{"formula": "Li2SrSnS4", "sg": "I-42m", "xc": "DFT (r2SCAN)", "total (electronic + ionic) dielectric constant": 9.9}